Simulation summary

With r²SCAN, we obtain for the (010) surface of BaAs3 (P21/c) (11.7 Å film) a WF of 3.96 eV.
Calculations on Zr3Co2Ga4 (C2/m) with r²SCAN yield a V/N of 16.5 Å³ per atom.
Calculations on Al₅Ni₄Ti (101) (P4/mmm) (11.2 Å film) with HLE17 yield a computed VBM–CBM gap of 0.00 eV.
With PBEsol, we obtain for Sr substituting for Eu in EuLaI4 (C2/c) (1 in 4) (remark: doubtful) a mean density of states in a window of roughly ±0.4 eV centred on E_F of 0.656 states/eV per atom.
Calculations on Ni₂Zr₅ (001) (C2/c) (9.3 Å film) with r²SCAN yield an average distance from each atom to its closest neighbor of 2.506 Å, an extent of the slab's atomic coordinates along the surface normal of 8.260 Å and a shortest interatomic distance d_min of 2.421 Å.
Calculations on AuGaSe₂ (101) (P4₂/m) (8.8 Å film) with PBEsol yield an electron affinity of 3.99 eV.
With SCAN+rVV10, we obtain for AsNiSb (100) (Pmn2₁) (9.3 Å film) a mean density of states in a window of roughly ±0.2 eV centred on E_F of 0.432 states/eV per atom.
Calculations on the (10-10) surface of CdSnCl6 (R-3) (9.0 Å film) with PBEsol yield an electron affinity of 5.98 eV.
With vdW-DF2, we obtain for the (001) surface of Sn3Se4 (C2/m) (18.6 Å film) (remark: doubtful: it includes the strain energy of another functional's geometry) a surface energy σ of 0.42 J/m^2.
With r²SCAN, we obtain for the (10-10) surface of Zr3Co2Cu3 (P-62m) (17.0 Å film) a WF of 3.71 eV.
With HISS+SOC, we obtain for CsF₃Sn (010) (Pnma) (9.0 Å film) an electron affinity of 0.97 eV.
Calculations on AsSn₂Te (112̄0) (R3̄m) (4.2 Å film) with PBEsol yield a WF of 4.63 eV.